{"formula": "(110) tetragonal intermetallic Sc2ZrAg surface", "sg": "P4/mmm, #123", "xc": "DFT (r2SCAN)", "surface energy σ [J/m²]": 1.3}